crystal; space group; method; bulk modulus [GPa]
La2LuAlO6 (lanthanum lutetium aluminum oxide); R-3; DFT (PBEsol); 165
Cd2Be3S2Te3; R3m; PET-OMAD-S+D3(BJ) (machine-learned potential); 60
Y-Au-Cu compound Y2AuCu3; P4mm; DFT (PBEsol); 98
Cd3ZnTe3S; Pmm2; Stillinger-Weber (force field); 52